{"formula": "rhombohedral B3Mo", "sg": "#166", "xc": "r²SCAN", "V/N [Å^3/atom]": 9.1}
{"formula": "CdI2-type SiS2", "sg": "P-3m1", "xc": "LDA (VWN)", "calculated electronic band gap [eV]": 1.23}
{"formula": "trigonal Al3CoNi2", "sg": "#164", "xc": "HSE03", "density of states N(E) averaged over approximately E_F ± 0.2 eV [states/eV per atom]": 0.528}
{"formula": "HgAsOSe", "sg": "C2", "xc": "HSE06", "calculated electronic band gap [eV]": 1.91}